Calculated properties

According to HSE06, In substituting for Cd in a sheet of CdBr2 (1 in 12) has a calculated widest gap near the Fermi level of 2.414 eV, a calculated gap between filled and empty levels of 1.000 eV, a net spin moment of the cell of 1 μB and a largest spin moment on one atom of 0.414 μB. According to HSE06@PBE, a neutral S-on-Sn antisite (next to 6 Se) in Sn2SSe3 (space group P3m1) (24-atom cell) has a calculated widest gap near the Fermi level of 1.163 eV and a calculated gap between filled and empty levels of 1.163 eV.